Calculated properties

compound & case & method & remark & result \\
\hline
the reactant complex of the gas-phase reaction Mo(CO)5 + Si(OH)(OSiH3)3 → MoH(OSi(OSiH3)3)(CO)5 & singlet; second reactant: a molecular model of a lone silanol; surface modeled: silica & r2SCAN-D4//ωB97X-D3(BJ) & not checked against measurements & enthalpy at 298 K relative to the separated reactants -91.7 kJ/mol \\
free-standing (011) slab of polar orthorhombic (Pca21) HfO2 with 8 cation layers & top and bottom surfaces each with 3 NH replacing oxygen per 37 Å² cell, polar direction c & HSE06 on r2SCAN+rVV10 geometries & not checked against measurements; sensitive to the arrangement of H; the k-mesh can miss a band edge & ionisation energy (polarization's positive face) 4.33 eV; ionisation energy (polarization's negative face) 5.71 eV; electron affinity (polarization's positive face) 0.86 eV; electron affinity (polarization's negative face) 2.25 eV; theoretical band gap (counting any surface states) 3.46 eV \\
reaction 2 Al(CH3)3(g) + MoO2F2(g) → Mo(s) + 2 AlF(g) + 2 CO(g) + 3 H2(g) + 4 CH3(g) & - & CCSD(T) with measured sublimation enthalpies & - & reaction enthalpy at 298 K 9.19 eV \\
Sb-for-Zr substitution in amorphous Zr61Ni39 & avg. over sites & RPBE on r2SCAN geometries & not checked against measurements; a learned potential made the glass; only 1 site gave a value; sites were chosen for an easy hop of the host's atom & binding energy to a neighbouring Zr vacancy (positive if they attract) 0.26 eV; barrier to hop into a neighbouring Zr vacancy 0.50 eV \\
gaseous AlH3(SMe2) & name: (dimethyl sulfide)trihydridoaluminium & ωB97M-V//ωB97X-D3(BJ) & - & H 1s share of the orbital emptied by vertical ionization 67 %; Al 3p share of the orbital emptied by vertical ionization 24 %; S 3p share of the orbital emptied by vertical ionization 4 %; share of the orbital emptied by vertical ionization that lies outside the free atoms' occupied shells 4 %; root-mean-square radius of the orbital emptied by vertical ionization 1.9 Å \\
CCHCHCCHC(a) → CCHCHC(a) + CHC(a) on the Si-terminated (111) surface of TiSi2 with the C54 structure & - & rev-vdW-DF2 & not checked against measurements; the surface itself rearranges & reaction energy (each species adsorbed separately) 0.71 eV \\
gaseous Hf(MeCp)Me(OMe) & name: methoxo(methyl)(methylcyclopentadienyl)hafnium & r2SCAN-D4//ωB97X-D3(BJ) & not checked against measurements & vertical ionization energy 5.98 eV; adiabatic ionization energy 5.77 eV; vertical electron affinity 0.05 eV \\
aqueous equilibrium [Ce(C3H3O4)(H2O)7]²⁺ + H2O ⇌ [Ce(C3H2O4)(H2O)8]⁺ + H⁺ & ligand, in any protonation state: malonate & ωB97M-V/SMD//B3LYP-D4 with 12 explicit outer waters & this method missed its lab check; the method's mean absolute error on like measurements is 1.6 log units & pKa at 25 °C 2.6; standard Gibbs energy of reaction at 25 °C 15.1 kJ/mol \\